Calculations on FeMn₂KS₄ [C2/m] with r²SCAN yield a volumetric mass density of 3.01 g/cm³, an energy relative to the most stable decomposition products of 55 meV/atom and an atomization energy per atom of 4.00 eV atom⁻¹. Calculations on KAlO2 [I-42d] with r²SCAN yield a volumetric mass density of 2.84 g/cm³ and an atomization energy per atom of 5.34 eV atom⁻¹. Calculations on RbSnBi [P63mc] (no spin) with PBE yield a volumetric mass density of 5.38 g/cm³ and an atomization energy per atom of 2.43 eV atom⁻¹. Calculations on LiMgN2 [P63/mmc] with r²SCAN yield a volumetric mass density of 2.79 g/cm³, an energy relative to the most stable decomposition products of 165 meV/atom, an atomization energy per atom of 3.64 eV atom⁻¹ and a D(EF) of 0.37 per eV per atom. With r2SCAN+rVV10, we obtain for rhombohedral AgBiSe2 [R-3m] a volumetric mass density of 8.06 g/cm³ and an energy relative to the most stable decomposition products of -7 meV/atom. Experiment gives AgBiSe2 (P-3m1) a density of 7.95 g/cm³ (300 K, X-ray density). Calculations on CdNa₂GeO₄ [I4̄] with r²SCAN yield a volumetric mass density of 4.22 g/cm³, an energy relative to the most stable decomposition products of 17 meV/atom and an atomization energy per atom of 4.07 eV atom⁻¹. With PBE, we obtain for Cu₂Gd₃RbO₆ [R3̄m] a volumetric mass density of 6.37 g/cm³, an energy relative to the most stable decomposition products of 48 meV/atom and an atomization energy per atom of 5.55 eV atom⁻¹. With r2SCAN+D4, we obtain for GeCl₂F₂ [P2₁/c] a volumetric mass density of 2.48 g/cm³ and an energy relative to the most stable decomposition products of 17 meV/atom.